Computed values

Compound  Case  Method  Remark  Result
bare (11̄02) surface of α-Al₂O₃  surface O atom (bonded to H and 3 Al; donating an H bond to O; 0.1 Å above the adsorbate-free surface's top heavy atom) beside reacted acetylacetone (enol) (split into C5H7O2 (on Al) and H (on O)), coverage 0.82 × 10¹⁴ cm⁻²  PBEsol ΔSCF on r2SCAN+rVV10 geometries  other products may be lower  O 1s BE (vs. E_vac of the adsorbate-free surface, one-point calibration to experiment) 537.99 eV; ΔEB(O 1s) relative to the substrate line 1.86 eV
SiO₂(101) (α-cristobalite, single SiOH: 4.9 nm⁻²)  surface O atom (bonded to Si, and to Co of the adsorbate; 0.3 Å below the adsorbate-free surface's top heavy atom) beside the adsorbed product of the step O-Co(C5H5)* + H2S → O-Co(SH)* + CpH (earlier: CoCp2 binds at O-H and loses Cp as CpH), coverage 0.61 × 10¹⁴ cm⁻²  r2SCAN ΔSCF on r2SCAN+rVV10 geometries  its lab check passed, but had no case like this; the product may have lower forms  O 1s BE (vs. E_vac of the adsorbate-free surface, one-point calibration to experiment) 536.09 eV; ΔEB(O 1s) relative to the substrate line -1.88 eV; initial-state O 1s chemical shift referenced to the substrate signal -1.21 eV; O 1s XPS shift due to final-state effects, measured from the substrate's own peak -0.67 eV
bare (1̄11) surface of monoclinic HfO₂  surface O atom (bonded to 2 Hf, and to Zr of the adsorbate; 0.1 Å above the adsorbate-free surface's top heavy atom) beside the adsorbed product of the step ZrCl4 → ZrCl3* + Cl*, coverage 0.76 × 10¹⁴ cm⁻²  r2SCAN ΔSCF on r2SCAN+rVV10 geometries  its lab check passed, but had no case like this; the product may have lower forms  O 1s BE (vs. E_vac of the adsorbate-free surface, one-point calibration to experiment) 535.75 eV; ΔEB(O 1s) relative to the substrate line 0.26 eV; initial-state O 1s chemical shift referenced to the substrate signal 0.23 eV; O 1s XPS shift due to final-state effects, measured from the substrate's own peak 0.03 eV
hydroxylated monoclinic ZrO2(-111), with 4.5 bridging OH per nm²  O atom (bonded to Mo; accepting an H bond from O) of intact adsorbed MoOCl4, coverage 0.75 per nm²  HSE06 ΔSCF on r2SCAN+rVV10 geometries  its lab check passed, but had no case like this; a bond of the surface opens  O 1s BE (vs. E_vac of the adsorbate-free surface, one-point calibration to experiment) 536.39 eV; ΔEB(O 1s) relative to the substrate line 1.75 eV
hydroxylated wurtzite ZnO(0001) (5.6 bridging OH/nm²)  surface O atom (bonded to H and Zn, and to Al of the adsorbate; donating an H bond to O; 0.6 Å above the adsorbate-free surface's top heavy atom) beside reacted AlEt3 (split into C4H10Al (on O) and C2H5 (on Zn)), coverage 0.92 × 10¹⁴ cm⁻²  r2SCAN ΔSCF on r2SCAN+rVV10 geometries  its lab check passed, but had no case like this; the slab has an unscreened polarization field; the slab's own field lowers the top's lines by roughly 0.2 eV against the substrate's; other products may be lower  O 1s BE (vs. E_vac of the adsorbate-free surface, one-point calibration to experiment) 534.60 eV; ΔEB(O 1s) relative to the substrate line 1.33 eV; initial-state O 1s chemical shift referenced to the substrate signal 0.01 eV
β-Ga₂O₃ (010) surface without adsorbates  surface O atom (bonded to H and 2 Ga; level with the adsorbate-free surface's top heavy atom) beside reacted H2 (split into H (on Ga) and H (on O)), coverage 0.73 × 10¹⁴ cm⁻²  PBEsol ΔSCF on r2SCAN+rVV10 geometries  its lab check passed, but had no case like this; the surface is metastable, as it has a lower form; other products may be lower  O 1s BE (vs. E_vac of the adsorbate-free surface, one-point calibration to experiment) 538.30 eV; ΔEB(O 1s) relative to the substrate line 1.87 eV